According to ωB97X-D3(BJ), gaseous TiCl(NH2)⁺ (doublet, cation of: amidochlorotitanium) has a Ti–Cl interatomic distance of 2.151 Å, a Ti–N interatomic distance of 1.825 Å and an angle subtended at Ti by Cl and N of 121 deg.